Simulation summary

compound	system	functional	remark	result
reduced-density amorphous InGaZnO4 (ρ = 5.24 g cm⁻³)	O atom (bonded to 1 Ga and 2 Zn; 3.36 Å from the defect) at an O vacancy (charge 0; the missing O was bonded to 2 Ga and 2 Zn; nearest metals Ga at 1.5 Å, Ga at 1.6 Å, Zn at 2.5 Å, Zn at 3.3 Å and Zn at 3.6 Å)	r²SCAN	such values missed their lab check; a learned potential made the glass; the sign means little, as η is near 1	quadrupole coupling C_Q of ¹⁷O -3.34 MHz; field-gradient asymmetry η 0.90
reaction Mo(cyclo[CCHCHCHCH])(Cp)* → Mo(Cp)* + cyclo[CCHCHCHCH]* on Mo(111)	-	optB88-vdW//rev-vdW-DF2	this method puts whole depositions too far uphill	reaction energy (each species adsorbed separately) -0.54 eV
trimethyl(pyrrolidino)silane adsorbed on amorphous HfO2 with 6.7 OH per nm²	molecular adsorption, coverage 0.84 nm⁻²	r²SCAN+rVV10	not checked against measurements; one small patch, and a learned potential made the glass	adsorption energy (negative if bound) -1.26 eV
single Cu adatom on a pseudomorphic Pd monolayer on Cu(111)	-	transition-state theory on PBEsol	not checked against measurements; the adatom is metastable, as it's lower once it enters or rearranges the surface; the adatom is partly embedded, or the surface buckles under it; the added element's arrangement is assumed; the prefactor is assumed, and may be tenfold off; only a scale, as the barrier is under 3 kT	rate per path of hopping in the easiest direction (25 °C) 3.1e+11 s⁻¹; rate per path of hopping in the easiest direction (100 °C) 7.1e+11 s⁻¹; rate per path of hopping in the easiest direction (250 °C) 2e+12 s⁻¹; rate per path of hopping in the easiest direction (400 °C) 3.7e+12 s⁻¹